First-principles data

Task: estimate the rev-vdW-DF2 result for an adlayer of RuCp on Ru(10-11) (slab area 1.59 × 10⁻¹⁴ cm² per cell) (remark: not checked against measurements).
Answer: mean formation energy per adsorbate (4.4 per nm², against Ru(s), CH4(g) and H2(g)) 5.01 eV

Task: estimate the harmonic transition-state theory on RPBE//rev-vdW-DF2 result for the reaction NO* → N* + O* on Al-terminated γ-TiAl(110) (remark: no saddle was found on the path).
Answer: log10 of the forward rate constant in s⁻¹ (200 °C) 13.0, log10 of the forward rate constant in s⁻¹ (300 °C) 13.1, log10 of the forward rate constant in s⁻¹ (400 °C) 13.1 and log10 of the backward rate constant in s⁻¹ (300 °C, per site at unit coverages) -17.3

Q: What does RPBE + a Boltzmann size-effect model give for Au2ScAl (Fm-3m) (averaged over orientations, single crystal with fully diffuse surfaces) (remark: not checked against measurements; its bulk resistivity comes from a calculation that missed its lab check; the phonons aren't converged; the lattice has imaginary phonons at 295 K in one or more functionals)?
A: The thin-film resistivity at 295 K (5 nm thick) is 44.3 μΩ cm, the thin-film resistivity at 295 K (10 nm thick) is 38.5 μΩ cm, the thin-film resistivity at 295 K (20 nm thick) is 35.8 μΩ cm and the thin-film resistivity at 295 K (50 nm thick) is 34.3 μΩ cm.

Task: estimate the LAK + Landauer transport result for the N-containing symmetric tilt CSL boundary Σ13 (320)[001] in fcc-Cu (interstitial impurity, 1.45 impurity atoms per nm²) (remark: the same calculation in r2SCAN missed its lab check on pure metals' clean boundaries; may not be converged).
Answer: specific resistance added to the clean boundary's 0.237 fΩ m², specific resistance 0.357 fΩ m², mean electron reflection probability 29.3 % and Landauer conductance per area 0.8213 ×10¹⁵ S/m²

Task: estimate the scalar-relativistic CCSD(T) result for a neutral C atom interacting with a neutral Zn atom in vacuum (lowest-energy state found, with respect to the isolated atoms) (remark: not checked against measurements).
Answer: interaction energy (0.4 Å apart) 735.7 eV, interaction energy (0.45 Å apart) 529.4 eV, interaction energy (0.5 Å apart) 377.8 eV, interaction energy (0.6 Å apart) 200.9 eV, interaction energy (0.7 Å apart) 114.6 eV and interaction energy (0.8 Å apart) 69.38 eV

Q: What does r2SCAN meta-GGA give for a Ga atom (bonded to 4 O; 3.54 Å from the defect) at an O vacancy (charge +2; the missing O was bonded to 2 In and 1 Ga; nearest metals Ga at 2.5 Å, In at 2.5 Å, In at 2.6 Å, Ga at 2.7 Å and In at 3.4 Å) in a-In-Ga-O (cation ratio In:Ga = 1:1) (remark: such values missed their lab check; a learned potential made the glass)?
A: The quadrupole coupling C_Q of ⁷¹Ga is 20.4 MHz and the field-gradient asymmetry η is 0.34.

Task: estimate the HSE06 hybrid DFT result for F_O in a-InGaZnO4 (cooling rate 270 K/ps) (Fermi energy set to the CBM, with respect to ½F2 and ½O2) (remark: a learned potential made the glass; not checked against measurements).
Answer: standard deviation over sites of the formation energy (charge +1) 0.37 eV

Task: estimate the ωB97M-V//ωB97X-D3(BJ) result for the reaction CdBr(g) + e⁻ → Cd⁺(g) + Br⁻(g) + e⁻ (remark: not checked against measurements).
Answer: thermochemical threshold energy at 0 K 7.06 eV